{"formula": "Sc₄Al₃N₇", "sg": "R3̄m", "case": "(0001) biaxial strain, ε = -2%", "xc": "r²SCAN", "lattice strain perpendicular to the (0001) planes [%]": 0.685}
{"formula": "Li₆CdIn₅", "sg": "P3m1", "case": "(0001) biaxial strain, ε = -1.6%", "xc": "GGA-PBEsol", "lattice strain perpendicular to the (0001) planes [%]": 0.312}
{"formula": "Cd₂BiTaO₆", "sg": "R3̄", "case": "(0001) biaxial strain, ε = -3%", "xc": "GGA-PBE", "lattice strain perpendicular to the (0001) planes [%]": 3.384}
{"formula": "In4SbAs3", "sg": "P3m1", "case": "+1.6% biaxial strain in the (0001) plane", "xc": "GGA-PBEsol", "lattice strain perpendicular to the (0001) planes [%]": -0.973}